Computed values

At the HSE06, as a correction to r2SCAN+rVV10 level, the Sr2BiTaO6(100) surface (space group P21/c) (against: Si) (remark: about 0.6 eV less on a face of like energy) shows an IP (HSE06) of 4.83 eV and an electron affinity (EA) from the HSE06 hybrid functional of 1.32 eV.
According to r2SCAN+rVV10, the L12 Ni3Ge(211) surface has a work function φ of 4.71 eV.
At the r2SCAN level, La4Ir11 (space group C2/m) shows an incompressibility of 182 GPa.
According to r2SCAN, Zr2Ag2Al (space group P4mm) has a magnetic moment of 0.00 Bohr magnetons per atom.
According to r2SCAN, Ac2Si2S7 (space group Pc) has a volume per atom of 24.3 Å³ per atom.
At the the study of doping limits (r2SCAN+rVV10, against HSE06's band edges) level, Cs2NaAs (space group Cmcm) shows an n-type pinning energy below the CBM of -0.75 eV.
According to r2SCAN, SrPa2O6 (space group Immm) has a volume per atom of 13.6 Å³ per atom.
According to r2SCAN, CaLaYO4 (space group Pnma) has a magnetic moment of 0.00 Bohr magnetons per atom.